Computed values

| Formula | Symmetry | System | Functional | Remark | Result |
|---|---|---|---|---|---|
| amorphous 1:3:2 indium-gallium-zinc oxide | - | O atom (neighbours Ga at 1.84 Å (which has 3 O), Ga at 1.92 Å (5 O), Zn at 2.12 Å (4 O), In at 2.58 Å (6 O); 3.24 Å from the defect) at an O vacancy (charge +1; the missing O was bonded to 2 Ga and 1 Zn; nearest metals Ga at 1.9 Å, Ga at 1.9 Å, Zn at 2.8 Å, Ga at 3.2 Å and Ga at 3.3 Å) | LAK on r2SCAN geometries | a learned potential made the glass; this form is never the stable one in HSE06 | atomic s spin population ρ_s in the PAW sphere 0.003 electrons; p contribution to the atom's net spin in its projector augmented-wave (PAW) sphere 0.080 electrons |
| amorphous InGaZnO4 | - | O atom (of those within 4 Å) whose 1s level changes most at an O vacancy (charge +2) | r2SCAN ΔSCF | not checked against measurements; a learned potential made the glass; some sites include a lasting rearrangement of the glass | site-to-site variation (1σ) in the O 1s core-level shift across 64 sites 0.38 eV |
| the gas-phase reaction Pt(CO)2 → Pt(CO) + CO | - | - | a collision-limit estimate on CCSD(T)//PBE0-D3(BJ) | not checked against measurements | log10 of the upper limit to the high-pressure-limit rate constant (s⁻¹) at 200 °C -4.0; log10 of the upper limit to the high-pressure-limit rate constant (s⁻¹) at 300 °C -0.3; log10 of the upper limit to the high-pressure-limit rate constant (s⁻¹) at 400 °C 2.2 |
| gaseous Hf(OSi(CH3)(OSiH3)2)Cl3 | - | - | ωB97X-D3(BJ) | - | net dipole moment 2.62 D |
| V_O–F complex near the a-HfO₂/a-In₃GaZn₂O₈ interface | - | depth in a-In₃GaZn₂O₈ = 6.4 Å, relative to interface 1 | HSE06 | one site in one model; a lower structure may be missing; not checked against measurements | fluorine binding energy (positive when bound, relative to the free atom) for E_F at the top of the valence band of amorphous In₃GaZn₂O₈ 2.04 eV; binding energy with respect to atomic F (positive = exothermic binding) at E_F = E_V + E_g/2 of amorphous In₃GaZn₂O₈ 3.17 eV; binding energy with respect to atomic F (positive = exothermic binding) at E_F = E_C of amorphous In₃GaZn₂O₈ 4.31 eV |
| a Ge dangling bond (backed by two Si and one Ge) with added H near the interface of SiO2 on relaxed Si0.5Ge0.5(001) | - | 1.4 Å into the Si0.5Ge0.5 from interface 1 | r2SCAN | one site in one model; this method missed its lab check | germanium-hydrogen bond length, charge state 0 1.522 angstrom; harmonic Ge–H stretching wavenumber in charge state 0 2159 cm^-1; anharmonic Ge-H stretch LVM frequency, charge state 0 2099 cm^-1; harmonic Ge-D stretch wavenumber at charge state 0 1538 cm^-1; anharmonic Ge–D stretching-mode wavenumber (q = 0) 1507 cm^-1 |
| Si(110) slab with one H adsorbed on each Si atom of the top layer | - | reaction Si-H* + PCl3 → Si-Cl* + PHCl2, A = 1.25 nm² per cell | r2SCAN+rVV10 | - | newly formed Si-Cl bond length in the product 2.09 angstrom |
| ring opening of cyclic C6* to a C6* chain on the Si-terminated CoSi₂(111) surface | - | chain-C6: a chain of bare carbon atoms, ring-C6: a ring of bare carbon atoms | harmonic transition-state theory on RPBE//rev-vdW-DF2 | - | decadic logarithm of the forward rate coefficient in s⁻¹ at 200 °C 7.5; decadic logarithm of the forward rate coefficient in s⁻¹ at 300 °C 8.6; decadic logarithm of the forward rate coefficient in s⁻¹ at 400 °C 9.3 |
| elementary step WCl₅* + Al* → WCl₄* + AlCl* on W(110) | - | - | harmonic transition-state theory on rev-vdW-DF2 | this method missed its lab check on barriers; only an estimate, as no saddle converged | 200 °C forward rate constant per site at unit coverages, log10(k/s⁻¹) 11.9; 300 °C forward rate constant per site at unit coverages, log10(k/s⁻¹) 12.0; 400 °C forward rate constant per site at unit coverages, log10(k/s⁻¹) 12.1; log10(k_rev/s⁻¹) at 300 °C, per site at unit coverages 5.2 |
| amorphous MoO₃ slab with a surface OH density of 4.1 per nm², modeling the native oxide on molybdenum | - | reaction O-H* + Ru(chd)(CO)3 → O-Ru(CO)3(chd·H)* (Ru(chd)(CO)3 = tricarbonyl(1,3-cyclohexadiene)ruthenium), surface cell area 1.46 nm², p = 10 Pa | transition-state theory on optB88-vdW//r2SCAN+rVV10 | r2SCAN+rVV10 missed its lab check on sticking probabilities; an electron probably moves on adsorption; one patch of a glass that a learned potential made; with estimated vibrations | k_B T² d ln k/dT for the reaction from the adsorbed state at 250 °C 0.97 eV; log k (base 10, k in s⁻¹) for the surface reaction from the adsorbed state at 250 °C 3.2; log10 of the forward rate per site in s⁻¹ at 250 °C, ignoring the reverse reaction -0.1 |
| amorphous Al2O3 with 7.2 OH per nm² | - | In atom (in C2H6In; bonded to 2 C, and to 2 O of the surface) of reacted InMe3 (split into C2H6In (on O) and CH3 (on Al)), coverage 0.90 per nm² | PBEsol ΔSCF on r2SCAN+rVV10 geometries | not checked against measurements; one small patch, and a learned potential made the glass; the surface is metastable, as it has a lower form; other products may be lower | In 3d5/2 BE shift (ref. In with 3 C neighbors in InMe3 gas) -0.87 eV |
| wurtzite Al₀.₆₇Sc₀.₃₃N with 16.7% Y on the cation sublattice | - | (0001) thin film under +2% biaxial strain, one quasirandom Al₂₄Sc₁₆Y₈N₄₈ supercell | r2SCAN+rVV10 | - | volume per cation 25.31 Å3; ratio of lattice constants c/a 1.396; mean wurtzite internal parameter u 0.4253; σ_∥ (mean in-plane stress, tensile positive) 3.9 GPa |
| AlSb | F-43m | intrinsic stacking fault on (111), with 2×10²⁰ free holes per cm³ | HSE06 on r2SCAN geometries | not checked against measurements | planar fault energy 26.1 mJ/m² |
| Ni-site vacancy at the Al/Ni-terminated surface of the CsCl-type NiAl(211) slab | - | ideal truncation of the bulk crystal | r2SCAN | this method missed its lab check on pure metals' adatoms | barrier height for migration along the [011̄] direction 1.69 eV; diffusion activation energy Q = E_f + E_m along [011̄], stoichiometric crystal at 300 °C 1.91 eV |
| gaseous Nb(NMe2)4⁻ | - | singlet, anion of: tetrakis(dimethylamido)niobium | B2GP-PLYP-D3(BJ)//ωB97X-D3(BJ) | a ground state's spin is unsure; the ion is at best metastable | E(triplet) − E(singlet) 0.16 eV |
| amorphous HfO2 with 6.7 OH per nm² | - | reaction O-H* + HfCp(NMe2)3 → O-Hf(C5H5)(NMe2)2* + HNMe2 (HfCp(NMe2)3 = (cyclopentadienyl)tris(dimethylamido)hafnium) at a full inhibitor layer of butanethiol (bound by BuSH + OH* → C4H9S* + H2O; 3.3 per nm²), less one molecule per cell,, 1.19 nm² cell, gas at 10 Pa | transition-state theory on HSE06-D3(BJ)//r2SCAN+rVV10 | not checked against measurements; an unconfirmed saddle; one patch of a glass that a learned potential made; with estimated vibrations | k_B T² d ln k/dT for the reaction from the adsorbed state at 250 °C 0.13 eV; log k (base 10, k in s⁻¹) for the surface reaction from the adsorbed state at 250 °C 10.3; base-10 logarithm of the reactive sticking coefficient, 250 °C -2.1 |
| anatase TiO₂ supercell of 8 formula units with 2 Ti replaced by In and 1 O vacancy | - | lowest-energy configuration found, zero stress, space group P1 | HSE06 on r2SCAN+rVV10 geometries | not checked against measurements; the anatase cell is probably only metastable; the anatase cell is partly reconstructed | computed band gap E_g 4.4 eV |
| YNi₄Si (yttrium nickel silicide) | Cmmm, No. 65 | top-surface normal (100), J ∥ [001], single crystal, p = 0, b > a setting | r2SCAN + a Boltzmann size-effect model | not checked against measurements; its bulk resistivity comes from a calculation that missed its lab check | thin-film resistivity at 295 K and 5 nm thickness 25.7 μΩ cm; thin-film resistivity at 295 K and 10 nm thickness 20.3 μΩ cm; thin-film resistivity at 295 K and 20 nm thickness 17.5 μΩ cm |
| one W atom on free-standing monolayer 1H-WSe2 with one W vacancy | - | deposited from above, final relaxed position, 80 atoms in the periodic sheet | HSE06+rVV10 on r2SCAN+rVV10 geometries | - | HOMO energy relative to the vacuum level on the atom's side -5.56 eV; LUMO energy relative to the vacuum level on the atom's side -3.50 eV |
| aqueous-phase [RuF(OH)₃(H₂O)₂]− | - | spin-1/2 octahedral complex | ωB97M-V/SMD//B3LYP-D4 with no outer waters | - | Ru-F bond order (Wiberg) 0.35; lowest Ru–OH WBI 0.48; largest Ru–O(hydroxo) Wiberg bond index 0.64; smallest Wiberg bond order among the Ru–OH2 bonds 0.22; highest WBI among the Ru–H2O bonds 0.23 |
| layered hexagonal (held flat) Al0.67Sc0.33N with La on 16.7% of the cation sites | - | stress-free, one quasi-random Al24Sc16La8N48 cell | r2SCAN+rVV10 | not checked against measurements | energy relative to the wurtzite phase 150.2 meV per formula unit |
| magnesium-doped Hf₀.₅Zr₀.₅O₂, monoclinic P21/c polymorph, 3.12% cation-site substitution, 1.56% of O sites vacant as compensation | - | epitaxially strained to the (001) plane of the polar phase at +2% biaxial strain, in its own lowest-energy orientation, single Zr₁₆Hf₁₅MgO₆₃ SQS | r2SCAN+rVV10 | - | volume per cation 34.77 Å3; σ_∥ (mean in-plane stress, tensile positive) 0.0 GPa |
| beta-trisilicon tetranitride | - | silicon-site yttrium, N↑ − N↓ equivalent to 2 μB at q = +1 and 1 μB at q = 0 | r2SCAN | it has rearranged away from the named sites; one charge would lose its carrier to a band | mass-weighted displacement ΔQ between charge states +1 and 0 1.15 amu^½ Å; largest atom displacement on changing charge state, +1/0 0.14 angstrom |
| gaseous TiCl3(NHMe) | - | name: trichloro(methylamido)titanium | CCSD(T)//ωB97X-D3(BJ) | not checked against measurements; the ion is at best metastable | adiabatic ionization potential 9.27 eV |